First-principles data

Within PET-OMat-S (machine-learned potential), LiZr3C2 (P63/mmc) is found to have an enthalpy of formation of -0.57 eV atom⁻¹.